Task: estimate the DFT-PBEsol result for a single Cu adatom on one layer of pseudomorphic Pd on Cu(100) (remark: not checked against measurements; the adatom is partly embedded, or the surface buckles under it; probably depends on the cell's size; the added element's arrangement is assumed).
Answer: Ea for exchange with a surface atom 1.166 eV